W on Ga's site with added H near the interface of amorphous SiO2 on amorphous InGaZnO4, 0.3 Å into the amorphous InGaZnO4 from interface 1 | HSE (remark: one site in one model; the passivant doesn't stay bonded at the defect; an unsure charge correction; its depth differs with its charge; not checked against measurements) | binding energy (positive if bound) relative to interstitial H 6.0 Å into the amorphous InGaZnO₄, Fermi level at the VBM of amorphous InGaZnO₄: -0.12 eV | Eb(H) referenced to H interstitial 6.0 Å inside a-InGaZnO₄, bound > 0, EF = midgap of a-InGaZnO₄: -0.12 eV